Relaxed structures from a DFT study of CH3C(CH)CH2 adsorbed on Al/Cu-terminated θ-CuAl2(101)

They can include metastable forms and reference structures, such as a clean host or a free molecule. Learned potentials proposed many of the starting structures, and made any amorphous part.

A slab (Al48C4Cu24H6), relaxed in rev-vdW-DF2 with the first 30 atoms held:
82
Lattice="12.0884 0 0 -3.0221 11.6434 0 0 0 22.5" pbc="T T F"
Al 3.979 2.763 6
Al 10.023 2.763 6
Al 0.957 6.644 6
Al 7.001 6.644 6
Al -2.065 10.525 6
Al 3.979 10.525 6
Cu 0 1.254 6.348
Cu 6.044 1.254 6.348
Cu 3.022 5.135 6.348
Cu 9.066 5.135 6.348
Cu 0 9.016 6.348
Cu 6.044 9.016 6.348
Al 0.957 3.626 6.696
Al 7.001 3.626 6.696
Al 3.979 7.507 6.696
Al 10.023 7.507 6.696
Al 0.957 11.388 6.696
Al 7.001 11.388 6.696
Al 2.065 1.235 7.896
Al 8.11 1.235 7.896
Al -0.957 5.116 7.896
Al 5.088 5.116 7.896
Al 2.065 8.997 7.896
Al 8.11 8.997 7.896
Cu 3.022 3.607 8.244
Cu 9.066 3.607 8.244
Cu 0 7.488 8.244
Cu 6.044 7.488 8.244
Cu 3.022 11.369 8.244
Cu 9.066 11.369 8.244
Al 5.074 2.096 8.576
Al 11.109 2.074 8.581
Al 2.068 5.967 8.594
Al 8.071 5.967 8.586
Al 5.049 9.829 8.607
Al -0.956 9.852 8.617
Al 0.949 3.569 9.733
Al 7.008 11.327 9.73
Al 0.992 11.364 9.731
Al 7.02 3.564 9.76
Al 4.016 7.443 9.807
Al 10.026 7.434 9.754
Cu 2.982 2.048 10.108
Cu 9.041 2.03 10.131
Cu -0.02 5.921 10.141
Cu 9.047 9.793 10.132
Cu 6.025 5.928 10.168
Cu 3.025 9.78 10.229
Al 4.016 4.316 10.425
Al 0.916 0.521 10.469
Al 10.012 4.372 10.496
Al 1.003 8.217 10.542
Al 7.029 0.411 10.556
Al 6.902 8.322 10.56
Al 5.027 1.968 11.607
Al 2.006 5.752 11.613
Al 8.054 5.887 11.62
Al 11.075 2.006 11.656
Al -1.03 9.787 11.663
Al 5.034 9.828 11.942
Cu 2.95 0.468 11.957
Cu 9.131 0.451 12.03
Cu 6.102 4.237 12.024
Cu -0.023 4.296 12.024
Cu 9.071 8.19 12.017
Cu 3.052 8.015 12.083
Al 1.618 10.384 12.246
Al 7.706 2.458 12.348
Al 1.659 2.557 12.32
Al -1.394 6.378 12.336
Al 7.777 10.344 12.308
Al 4.564 6.077 12.372
C 4.358 8.898 13.571
H 5.019 8.12 13.992
C 2.39 10.353 14.11
H 2.996 11.277 14.114
C 3.225 9.15 14.334
H 1.575 10.459 14.839
H 1.762 8.015 15.439
H 3.415 7.335 15.512
C 2.834 8.267 15.488
H 2.985 8.806 16.438

A slab (Al48C4Cu24H6), relaxed in rev-vdW-DF2 with the first 30 atoms held:
82
Lattice="12.0884 0 0 -3.0221 11.6434 0 0 0 22.5" pbc="T T F"
Al 3.979 2.763 6
Al 10.023 2.763 6
Al 0.957 6.644 6
Al 7.001 6.644 6
Al -2.065 10.525 6
Al 3.979 10.525 6
Cu 0 1.254 6.348
Cu 6.044 1.254 6.348
Cu 3.022 5.135 6.348
Cu 9.066 5.135 6.348
Cu 0 9.016 6.348
Cu 6.044 9.016 6.348
Al 0.957 3.626 6.696
Al 7.001 3.626 6.696
Al 3.979 7.507 6.696
Al 10.023 7.507 6.696
Al 0.957 11.388 6.696
Al 7.001 11.388 6.696
Al 2.065 1.235 7.896
Al 8.11 1.235 7.896
Al -0.957 5.116 7.896
Al 5.088 5.116 7.896
Al 2.065 8.997 7.896
Al 8.11 8.997 7.896
Cu 3.022 3.607 8.244
Cu 9.066 3.607 8.244
Cu 0 7.488 8.244
Cu 6.044 7.488 8.244
Cu 3.022 11.369 8.244
Cu 9.066 11.369 8.244
Al 5.081 2.087 8.61
Al 11.085 2.078 8.589
Al 2.038 5.96 8.59
Al 8.104 5.978 8.591
Al -0.966 9.827 8.612
Al 5.075 9.848 8.588
Al 3.991 7.453 9.727
Al 0.953 3.557 9.753
Al 7.021 3.602 9.756
Al 10.053 7.44 9.772
Al 0.954 11.319 9.775
Al 7.007 11.336 9.786
Cu 2.989 2.053 10.118
Cu -0.012 5.918 10.143
Cu 6.03 5.925 10.137
Cu 9.068 9.797 10.141
Cu 9.031 2.062 10.218
Cu 3.002 9.836 10.184
Al 7.045 0.543 10.412
Al 1.017 0.457 10.515
Al 3.945 4.439 10.481
Al 10.022 4.371 10.539
Al 7.097 8.197 10.476
Al 0.96 8.294 10.545
Al 11.144 1.981 11.568
Al 4.983 2.082 11.602
Al 5.114 9.684 11.55
Al 8.055 5.848 11.709
Al 2.003 5.912 11.676
Al -0.93 9.781 11.7
Cu 3.105 0.414 12.019
Cu 0.049 4.293 12.038
Cu 6.013 4.347 12.018
Cu 3.067 8.207 11.987
Cu 9.138 8.168 12.043
Cu 9.1 0.349 12.079
Al 1.697 2.492 12.348
Al 4.692 6.439 12.348
Al 7.78 10.241 12.335
Al 7.598 2.565 12.378
Al -1.329 6.377 12.352
Al 2.367 11.009 12.405
C 8.279 1.362 13.797
C 3.199 11.568 14.212
H 9.246 1.614 14.259
C 7.644 0.273 14.39
H 5.587 0.814 14.372
H 2.885 10.792 14.928
H 5.242 9.987 15.123
C 5.371 11.054 15.372
H 6.445 11.281 15.395
H 4.951 11.191 16.383

A slab (Al48C4Cu24H6), relaxed in rev-vdW-DF2 with the first 30 atoms held:
82
Lattice="12.0884 0 0 -3.0221 11.6434 0 0 0 22.5" pbc="T T F"
Al 3.979 2.763 6
Al 10.023 2.763 6
Al 0.957 6.644 6
Al 7.001 6.644 6
Al -2.065 10.525 6
Al 3.979 10.525 6
Cu 0 1.254 6.348
Cu 6.044 1.254 6.348
Cu 3.022 5.135 6.348
Cu 9.066 5.135 6.348
Cu 0 9.016 6.348
Cu 6.044 9.016 6.348
Al 0.957 3.626 6.696
Al 7.001 3.626 6.696
Al 3.979 7.507 6.696
Al 10.023 7.507 6.696
Al 0.957 11.388 6.696
Al 7.001 11.388 6.696
Al 2.065 1.235 7.896
Al 8.11 1.235 7.896
Al -0.957 5.116 7.896
Al 5.088 5.116 7.896
Al 2.065 8.997 7.896
Al 8.11 8.997 7.896
Cu 3.022 3.607 8.244
Cu 9.066 3.607 8.244
Cu 0 7.488 8.244
Cu 6.044 7.488 8.244
Cu 3.022 11.369 8.244
Cu 9.066 11.369 8.244
Al 2.032 5.976 8.542
Al 5.042 2.071 8.599
Al 11.087 2.066 8.55
Al 8.101 5.963 8.614
Al -0.969 9.835 8.591
Al 5.057 9.842 8.58
Al 0.973 3.543 9.667
Al 3.99 7.449 9.73
Al 7.006 11.309 9.749
Al 6.991 3.558 9.751
Al 10.033 7.477 9.762
Al 0.969 11.329 9.769
Cu 9.002 2.027 10.127
Cu 3 9.793 10.136
Cu 9.052 9.797 10.143
Cu 2.984 2.05 10.206
Cu 6.037 5.918 10.152
Cu -0.053 5.953 10.176
Al 1.04 0.413 10.502
Al 6.97 0.479 10.505
Al 4.02 4.336 10.507
Al 10.004 4.371 10.506
Al 7.02 8.249 10.496
Al 0.931 8.278 10.506
Al 2.089 5.925 11.412
Al 11.067 1.887 11.455
Al 5.034 9.737 11.639
Al 5.015 1.977 11.697
Al 8.07 5.894 11.699
Al -1.027 9.718 11.713
Cu 0.035 4.189 11.824
Cu 9.058 0.397 12.011
Cu 6.074 4.298 12.038
Cu 3.047 8.181 12.018
Cu 9.06 8.195 12.039
Cu 3.063 0.362 12.053
Al 7.664 2.466 12.327
Al 4.678 6.386 12.323
Al -1.316 6.487 12.382
Al 1.673 10.245 12.351
Al 7.683 10.259 12.352
Al 1.612 2.275 12.485
C 1.147 3.913 13.569
H 1.965 4.654 13.63
C -0.106 4.38 14.025
H 9.907 3.714 14.188
C -0.419 5.825 14.161
H 0.48 6.463 14.218
H 11.116 2.392 14.266
C 10.918 3.441 14.531
H -1.111 6.058 14.984
H 10.91 3.505 15.635

A slab (Al48C4Cu24H6), relaxed in rev-vdW-DF2 with the first 30 atoms held:
82
Lattice="12.0884 0 0 -3.0221 11.6434 0 0 0 22.5" pbc="T T F"
Al 3.979 2.763 6
Al 10.023 2.763 6
Al 0.957 6.644 6
Al 7.001 6.644 6
Al -2.065 10.525 6
Al 3.979 10.525 6
Cu 0 1.254 6.348
Cu 6.044 1.254 6.348
Cu 3.022 5.135 6.348
Cu 9.066 5.135 6.348
Cu 0 9.016 6.348
Cu 6.044 9.016 6.348
Al 0.957 3.626 6.696
Al 7.001 3.626 6.696
Al 3.979 7.507 6.696
Al 10.023 7.507 6.696
Al 0.957 11.388 6.696
Al 7.001 11.388 6.696
Al 2.065 1.235 7.896
Al 8.11 1.235 7.896
Al -0.957 5.116 7.896
Al 5.088 5.116 7.896
Al 2.065 8.997 7.896
Al 8.11 8.997 7.896
Cu 3.022 3.607 8.244
Cu 9.066 3.607 8.244
Cu 0 7.488 8.244
Cu 6.044 7.488 8.244
Cu 3.022 11.369 8.244
Cu 9.066 11.369 8.244
Al 5.033 2.063 8.605
Al 11.127 2.09 8.616
Al 2.064 5.968 8.591
Al 8.091 5.958 8.583
Al 5.061 9.84 8.591
Al -0.956 9.854 8.583
Al 6.995 3.559 9.727
Al 10.025 7.449 9.738
Al 0.997 3.581 9.757
Al 3.997 7.447 9.754
Al 0.958 11.345 9.828
Al 6.997 11.322 9.753
Cu 9.021 2.03 10.128
Cu -0.01 5.92 10.124
Cu 6.032 5.93 10.127
Cu 3.007 9.812 10.14
Cu 9.04 9.803 10.137
Cu 3.029 2.032 10.274
Al 0.942 0.494 10.473
Al 10.019 4.394 10.476
Al 1.025 8.207 10.461
Al 6.989 8.266 10.5
Al 6.853 0.56 10.614
Al 4.029 4.295 10.558
Al 11.034 2.02 11.647
Al 8.087 5.906 11.631
Al -0.998 9.624 11.578
Al 5.026 9.769 11.629
Al 2.024 5.829 11.661
Cu 9.056 0.427 12.018
Al 4.99 2.053 12.046
Cu -0.033 4.345 12.004
Cu 6.149 4.359 12.002
Cu 3.065 8.145 12.024
Cu 9.059 8.193 12.028
Cu 2.918 0.258 12.107
Al 1.569 2.572 12.342
Al 7.785 2.592 12.316
Al -1.342 6.447 12.332
Al 4.698 6.373 12.33
Al 1.651 10.165 12.332
Al 7.676 10.276 12.342
C 2.084 1.329 13.786
C 4.437 2.138 14.038
H 4.145 3.2 14.118
H 1.292 0.698 14.215
C 3.325 1.235 14.393
H 5.336 1.98 14.652
H 1.525 11.382 15.361
C 3.578 0.245 15.498
H -0.237 11.132 15.572
H 3.645 0.788 16.457

A slab (Al48C4Cu24H6), relaxed in rev-vdW-DF2 with the first 30 atoms held:
82
Lattice="12.0884 0 0 -3.0221 11.6434 0 0 0 22.5" pbc="T T F"
Al 3.979 2.763 6
Al 10.023 2.763 6
Al 0.957 6.644 6
Al 7.001 6.644 6
Al -2.065 10.525 6
Al 3.979 10.525 6
Cu 0 1.254 6.348
Cu 6.044 1.254 6.348
Cu 3.022 5.135 6.348
Cu 9.066 5.135 6.348
Cu 0 9.016 6.348
Cu 6.044 9.016 6.348
Al 0.957 3.626 6.696
Al 7.001 3.626 6.696
Al 3.979 7.507 6.696
Al 10.023 7.507 6.696
Al 0.957 11.388 6.696
Al 7.001 11.388 6.696
Al 2.065 1.235 7.896
Al 8.11 1.235 7.896
Al -0.957 5.116 7.896
Al 5.088 5.116 7.896
Al 2.065 8.997 7.896
Al 8.11 8.997 7.896
Cu 3.022 3.607 8.244
Cu 9.066 3.607 8.244
Cu 0 7.488 8.244
Cu 6.044 7.488 8.244
Cu 3.022 11.369 8.244
Cu 9.066 11.369 8.244
Al 5.05 2.071 8.564
Al 11.111 2.08 8.586
Al 2.104 5.992 8.645
Al 8.062 5.954 8.583
Al -1.01 9.83 8.573
Al 5.064 9.842 8.59
Al 7.018 3.533 9.691
Al 10.018 7.434 9.745
Al 0.934 11.337 9.687
Al 7.013 11.332 9.739
Al 0.96 3.568 9.753
Al 4.03 7.518 9.854
Cu 2.987 2.03 10.142
Cu 9.049 2.026 10.134
Cu -0.015 5.924 10.139
Cu 9.019 9.786 10.135
Cu 6.012 5.92 10.17
Cu 3.013 9.81 10.176
Al 7.054 0.408 10.547
Al 0.92 0.502 10.495
Al 3.995 4.3 10.479
Al 10.037 4.359 10.487
Al 0.937 8.274 10.495
Al 6.883 8.302 10.567
Al 5.041 1.896 11.619
Al 8.066 5.846 11.58
Al -1.057 9.766 11.639
Al 11.073 2.008 11.662
Al 1.974 5.861 11.667
Cu 6.093 4.179 11.916
Cu 2.956 0.446 12.024
Cu 9.128 0.427 12.029
Cu -0.007 4.307 12.031
Cu 9.052 8.164 12.011
Al 5.011 9.78 11.952
Cu 2.881 8.202 12.112
Al 4.59 6.247 12.248
Al 1.572 10.364 12.222
Al 1.64 2.538 12.337
Al 7.723 2.458 12.34
Al -1.387 6.383 12.332
Al 7.745 10.301 12.319
C 4.096 9.156 13.639
H 6.205 7.31 13.819
C 5.192 6.927 14.04
H 3.516 9.949 14.143
C 4.263 8.022 14.415
H 5.266 6.137 14.8
H 2.991 6.867 15.708
C 3.516 7.838 15.706
H 2.783 8.635 15.882
H 4.227 7.806 16.549
